First-principles data

Formula; Space group; System; Method; Remark; ⁹¹Zr Fermi contact term A_iso [MHz]
baddeleyite (O2Zr); -; Mg_Zr-Vac_O associate, charge +1, spin 1/2, on the O site with 3 Zr at a mean 2.09 Å, about C1 symmetry, nucleus: Zr with 7 O at 2.04 to 2.28 Å, 4.64 Å from the atom with the most spin; HSE06; "this charge is never the stable one; the isotropic part is numerically unsure by about 3 MHz; the isotropic part lacks core polarization"; -2.79
HfZrO4; Pc; F on O's site next to La on Zr's site, polar orthorhombic phase, Hf and Zr in alternate (001) planes, charge -1, spin 1/2, on the O site with 1 Hf and 2 Zr at a mean 2.11 Å, about C1 symmetry, nucleus: Zr with 7 O at 2.07 to 2.22 Å, 3.3 Å from the atom with the most spin; DD-PBE0 on HSE06 geometries; "hardly checked against measurements for such a metal; this charge is never the stable one; much of the isotropic part may be the PAW potential's error; the isotropic part is numerically unsure by about 3 MHz; the orbital term is left out, and may be large; the isotropic part lacks core polarization"; 21.1
zircon (O4SiZr); -; F_O-H_i associate, charge +1, spin 1/2, about C1 symmetry, nucleus: Zr with 7 O at 2.12 to 2.49 Å and 1 F at 2.35 Å, with the most spin; HSE06; "hardly checked against measurements for such a metal; this charge is never the stable one; much of the isotropic part may be the PAW potential's error; the isotropic part is numerically unsure by about 3 MHz; the orbital term is left out, and may be large; the isotropic part lacks core polarization"; 165
alpha-Al2O3; R-3c; Zr on Al's site next to Zr on Al's site, charge -1, spin 1/2, about Ci symmetry, nucleus: Zr with 6 O at 2.07 to 2.23 Å, part of the defect and with the most spin, mean of 2 alike; r2SCAN on HSE06 geometries; "hardly checked against measurements for such a metal; much of the isotropic part may be the PAW potential's error; the isotropic part is numerically unsure by about 3 MHz; the orbital term is left out, and may be large; the isotropic part lacks core polarization; in a test radical the isotropic part was over 25% off the all-electron value"; 8.18